4H-silicon carbide, point defect Sc_Si, 4H polytype, charge 0, spin 1/2, on the quasi-cubic site of Si, about Cs symmetry, nucleus: Si with 4 C at 1.87 to 1.88 Å, 1.87 Å from the atom with the most spin, mean of 3 alike by DD-PBE0 on HSE06 geometries (remark: the isotropic part lacks core polarization) => A_iso(²⁹Si) 22.9 MHz, b(²⁹Si) (A∥ = a + 2b) -0.76 MHz
c-silicon, Zn_Si–Cr_i, charge +1, spin 3/2, about C3v symmetry, nucleus: Si with 4 Si at 2.34 to 2.35 Å, 4.9 Å from the atom with the most spin, mean of 3 alike by DD-PBE0 on HSE06 geometries (remark: may be spin-contaminated; the isotropic part lacks core polarization) => A_iso(²⁹Si) -7.08 MHz, b(²⁹Si) (A∥ = a + 2b) -0.39 MHz